First-principles data

Compound; System; Method; Remark; Result
bare m-ZrO₂(1̄11) surface; "C atom (bonded to 3 H and N; C-N 1.46 Å) of intact adsorbed Zr(NMe2)4, areal coverage of 0.75 per square nanometer"; r²SCAN on r²SCAN+rVV10 geometries; at best metastable, as a reacted form is lower; "Bader charge on C in the ground state 0.30 e; QTAIM charge of C in the presence of the core hole, including the hole's charge -0.78 e; change in adsorbate Bader electron population from the ground state to the core-hole state (overestimates electron transfer) 0.17"
(2×1)-O phase on Mo(110), with half a monolayer of O in threefold hollow sites; one impact of a neutral 50 eV Ar atom, incident along the normal, on a line that passes 0.97 Å from Mo 0.1 Å below the top and 1.70 Å from Mo at the top, slab at 0 K; RPBE on r²SCAN geometries; "not checked against measurements; a longer run might end differently; one trajectory, not a mean"; reaction energy for initial slab + free projectile → relaxed slab + outgoing species at rest 0.28 eV